Simulation summary

crystal & space group & system & theory & result \\
\hline
Al₅NiWTi & P2 & +1.5% strain applied along the [010] axis & r²SCAN & maximum distance from Ni to its first-shell neighbors 2.884 angstrom; average Poisson strain -0.245 % \\
Ni₃CoPt₄Mn & Imm2 & biaxial ε∥ = +3%, (001) plane & PBEsol & maximum distance from Ni to its first-shell neighbors 2.818 angstrom; ε⊥ (normal to the (001) plane) -2.147 % \\
Co4Ni & Immm & -2% biaxial strain in the (100) plane & PBEsol & maximum distance from Ni to its first-shell neighbors 2.472 angstrom; ε⊥ (normal to the (100) plane) 1.483 % \\
α-nickel molybdate & - & biaxial ε∥ = +1.6%, (001) plane & HSE06 & maximum distance from Ni to its first-shell neighbors 2.135 angstrom; ε⊥ (normal to the (001) plane) -1.312 % \\
PdNiY₂As₂ & Pmc2₁ & -0.8% strain applied along the [010] axis & r²SCAN & maximum distance from Ni to its first-shell neighbors 2.328 angstrom; average Poisson strain 0.307 % \\
Ni₃S & C2/m & pressure: 5 GPa & r²SCAN & maximum distance from Ni to its first-shell neighbors 2.564 angstrom; (V − V0)/V0 -2.921 % \\
AlCu₅Ni₆ & Immm & - & r²SCAN & maximum distance from Ni to its first-shell neighbors 2.534 angstrom \\
FePtPdNi & Pmm2 & - & PBEsol & maximum distance from Ni to its first-shell neighbors 2.666 angstrom \\
VNiO₄ & P2/c & -1.5% strain applied along the [010] axis & r²SCAN & maximum distance from Ni to its first-shell neighbors 1.964 angstrom; average Poisson strain 0.490 % \\
NiPtSi₂ & Pm & biaxial ε∥ = +0.8%, (001) plane & r²SCAN & maximum distance from Ni to its first-shell neighbors 2.812 angstrom; ε⊥ (normal to the (001) plane) -0.764 % \\
NiPtZr₂Si₄ & Pm & biaxial ε∥ = +3%, (100) plane & r²SCAN & maximum distance from Ni to its first-shell neighbors 2.524 angstrom; ε⊥ (normal to the (100) plane) -2.597 % \\
Ni₂CoMn & Pmmm & biaxial ε∥ = +0.75%, (001) plane & PBEsol & maximum distance from Ni to its first-shell neighbors 2.512 angstrom; ε⊥ (normal to the (001) plane) -0.434 % \\
Ni₅Co & C2/m & biaxial ε∥ = -1%, (001) plane & PBEsol & maximum distance from Ni to its first-shell neighbors 2.454 angstrom; ε⊥ (normal to the (001) plane) 0.585 % \\
NiCuO₂ & Pmmm & - & r²SCAN & maximum distance from Ni to its first-shell neighbors 1.884 angstrom \\
IrNi3Ge2Si2 & Pm & +1.2% uniaxial strain along [001] & r²SCAN & maximum distance from Ni to its first-shell neighbors 2.876 angstrom; average Poisson strain -0.373 % \\
In₃AgNiRh & Amm2 & biaxial ε∥ = -2%, (001) plane & r²SCAN & maximum distance from Ni to its first-shell neighbors 2.757 angstrom; ε⊥ (normal to the (001) plane) 2.119 % \\
Ni₆TiHf₄Mg & Imm2 & biaxial ε∥ = +1%, (001) plane & r²SCAN & maximum distance from Ni to its first-shell neighbors 3.280 angstrom; ε⊥ (normal to the (001) plane) -1.129 % \\
In₄AgNi₇ & Imm2 & - & r²SCAN & maximum distance from Ni to its first-shell neighbors 3.027 angstrom \\
Cu₅Ni & Cmmm & pressure: 5 GPa & r²SCAN & maximum distance from Ni to its first-shell neighbors 2.495 angstrom; (V − V0)/V0 -2.657 % \\
Ni₂VSi & P2₁/m & pressure: 5 GPa & r²SCAN & maximum distance from Ni to its first-shell neighbors 2.742 angstrom; (V − V0)/V0 -2.206 % \\
Al₆Ni₅ & Immm & - & r²SCAN & maximum distance from Ni to its first-shell neighbors 2.881 angstrom \\
Ni₆VTa & Pmm2 & biaxial ε∥ = +1.2%, (010) plane & r²SCAN & maximum distance from Ni to its first-shell neighbors 2.680 angstrom; ε⊥ (normal to the (010) plane) -0.881 % \\
Ni2Pd4Ge3 & Amm2 & - & r²SCAN & maximum distance from Ni to its first-shell neighbors 3.165 angstrom \\
Ni₃Pt₃TiHf & Fmmm & pressure: 1.5 GPa & r²SCAN & maximum distance from Ni to its first-shell neighbors 2.757 angstrom; (V − V0)/V0 -0.640 % \\
Ni₃PtCo₂Fe₄ & Amm2 & pressure: 3 GPa & r²SCAN & maximum distance from Ni to its first-shell neighbors 2.601 angstrom; (V − V0)/V0 -1.588 % \\
NiNb & Pmma & - & r²SCAN & maximum distance from Ni to its first-shell neighbors 2.858 angstrom \\
Ni₃Fe₇ & C2/m & -1% strain applied along the [001] axis & PBEsol & maximum distance from Ni to its first-shell neighbors 2.509 angstrom; average Poisson strain 0.220 % \\
Ni₂Pd₂CoMn & P2/m & -1.5% strain applied along the [010] axis & PBEsol & maximum distance from Ni to its first-shell neighbors 2.885 angstrom; average Poisson strain 0.479 % \\
Pt3Ni2CuAl6 & Cmmm & - & r²SCAN & maximum distance from Ni to its first-shell neighbors 3.174 angstrom \\
NiPtCoSi₃ & Pmm2 & biaxial ε∥ = +0.5%, (100) plane & r²SCAN & maximum distance from Ni to its first-shell neighbors 2.513 angstrom; ε⊥ (normal to the (100) plane) -0.843 % \\
Ni₆PtCoSi₈ & Pm & biaxial ε∥ = -1%, (001) plane & r²SCAN & maximum distance from Ni to its first-shell neighbors 2.756 angstrom; ε⊥ (normal to the (001) plane) 1.030 % \\
Ni₃CoZr₂Ge₃ & Amm2 & biaxial ε∥ = -1%, (001) plane & r²SCAN & maximum distance from Ni to its first-shell neighbors 2.915 angstrom; ε⊥ (normal to the (001) plane) 0.759 % \\